DFT results

Mo3Se2Te4 (P3m1) by PBEsol+DMFT => largest long-lived d-shell local moment in the paramagnetic state 0.074 μB, maximum instantaneous local moment of a d shell 1.779 μB
Cs2RbNbOF5 (I4mm) by PBEsol+DMFT => largest long-lived d-shell local moment in the paramagnetic state 0.979 μB, maximum instantaneous local moment of a d shell 1.468 μB